First-principles data

Ca2Ge2Sb (space group P4/mbm, no. 127)
functional: r²SCAN+rVV10
ε″ (interband, 3 eV): 9.2
ε″ (interband, 5 eV): 6.4

GaLaGe2 (space group P-3m1, no. 164)
functional: r²SCAN
wavelength of the reflectance dip: 530 nm
dip reflectivity R_dip: 46 %